We ran a mean-field microkinetic model on r2SCAN+rVV10//rev-vdW-DF2 (worse than guessing on published processes) on the Rh(EtCp)(chd)/purge/HCOOH/purge sequence for thermal Rh ALD on Rh(211) (doses: 10 Pa for 2 s then 100 Pa for 10 s, with 5 s purges, chd: 1,3-cyclohexadiene) (remark: this model missed its lab check; every site acts as a step edge in the model; the precursor already loosens a ligand as it lands; the model has no sink for the precursor's carbon, so any that stays limits growth; no sign that the precursor is stable; the slab's lower magnetic state isn't used) and found that its highest temperature of the ALD window (scanned from 50 to 400 °C) is 400 °C.